* Zn3SbI3 in Pm, #6, Bi_Sb, substitution level 1/4: HSE12 theoretical widest gap near the Fermi level 1.891 eV, theoretical gap between filled and empty levels 1.891 eV
* Pt3In8Ga in Pm-3m, (111) surface, 3.7 Å film: DFT-r2SCAN (remark: doubtful) density of states within about 0.2 eV of the Fermi level 0.557 states/eV per atom
* NiWO4 in P21/c, #14: HSEsol magnetic moment 0.33 μB/atom
* Zr5TaC2N4 in P-6m2, #187: r2SCAN+D3(BJ) density of states within about 0.4 eV of the Fermi level 0.237 states/eV per atom